Computed values

With DFT-HSE06, we obtain for a defect pair of a hafnium monovacancy and silicon substituting for hafnium in monoclinic hafnia (P2_1/c, no. 14) (remark: Si_Hf–v_Hf(-4) may not be converged; Si_Hf–v_Hf can rearrange into a lower defect; some electrons of Si_Hf(-2) may be the host's own; v_Hf(-4) may not be converged) a binding energy (positive if they attract) (Fermi level at the conduction band's bottom) of 0.68 eV.

With DFT-HSE06, we obtain for a defect pair of an oxygen monovacancy and germanium substituting for lanthanum in hexagonal lanthana a binding energy (positive if they attract) (Fermi level at the host's own trapped hole's level) of 0.40 eV, a binding energy (positive if they attract) (Fermi level at mid-gap) of 0.40 eV, a binding energy (positive if they attract) (Fermi level at the conduction band's bottom) of 1.01 eV and a binding energy (positive if they attract) (between neutral defects) of 2.24 eV.